Calculated properties

Ni2Si (dinickel silicide) (space group P-3m1) was studied in r²SCAN, where its magnetic moment equals 0.00 μB/atom. Within r²SCAN, GaCu3S4 (space group I-42m) is found to have a magnetic moment of 0.00 μB/atom. Within r2SCAN+rVV10, anti-Ruddlesden-Popper Ca4P2O is found to have a magnetic moment of 0.00 μB/atom. Be3Cu2Ni4Si3 (space group P63/mmc) was studied in r²SCAN, where its magnetic moment equals 0.00 μB/atom. Co2Ni3BaO10 (space group C2/m) was studied in r2SCAN+U+rVV10, where its magnetic moment equals 0.00 μB/atom. VLa3O6 (space group Cmc21) was studied in HSE06 (remark: the magnetic order is undecided), where its magnetic moment equals 0.20 μB/atom. Within r²SCAN, LiBC (space group I41md) is found to have a magnetic moment of 0.00 μB/atom. Within r²SCAN, Ge5TeSe4 (space group Cm) is found to have a magnetic moment of 0.00 μB/atom. Within r2SCAN+rVV10, Mn2AlN3 (space group P-3m1) is found to have a magnetic moment of 0.00 μB/atom. Within r²SCAN, PbNiGe (space group Cmcm) is found to have a magnetic moment of 0.00 μB/atom. Within r2SCAN+rVV10, Tl2CaTe2 (space group P-3m1) is found to have a magnetic moment of 0.00 μB/atom. Within r²SCAN, Pt6La4O19 (space group P-3m1) (remark: the magnetic order is undecided) is found to have a magnetic moment of 0.07 μB/atom. Within r²SCAN, Ba32Y15AgO48F16 (space group Cm) is found to have a magnetic moment of 0.00 μB/atom. CaZr2O5 (space group Cmcm) was studied in r²SCAN, where its magnetic moment equals 0.00 μB/atom. HfGa2O5 (space group Cmcm) was studied in r²SCAN, where its magnetic moment equals 0.00 μB/atom. CaSc2Zr6C4O8 (space group P-3m1) was studied in r²SCAN, where its magnetic moment equals 0.00 μB/atom. Sm3AsS3 (space group R3c) was studied in r2SCAN+rVV10 (remark: 4f moments left out), where its magnetic moment equals 0.00 μB/atom. Within r²SCAN, Ir2SrSiAs (space group P4/mmm) is found to have a magnetic moment of 0.00 μB/atom. Hg3Te2Se (space group C2) was studied in r2SCAN+rVV10, where its magnetic moment equals 0.00 μB/atom. Ir3O7 (space group P21/c) was studied in r²SCAN (remark: the magnetic order is undecided), where its magnetic moment equals 0.00 μB/atom. BiY3CaSi3O13 (space group P-3) was studied in r²SCAN, where its magnetic moment equals 0.00 μB/atom. HfBaN2 (space group P4/nmm) was studied in PBEsol, where its magnetic moment equals 0.00 μB/atom. Within r²SCAN, Y13BaK12SbS25 (space group R3) is found to have a magnetic moment of 0.00 μB/atom. Within r²SCAN, Ba4Zr2Nb10O17F2 (space group I4/mmm) is found to have a magnetic moment of 0.00 μB/atom.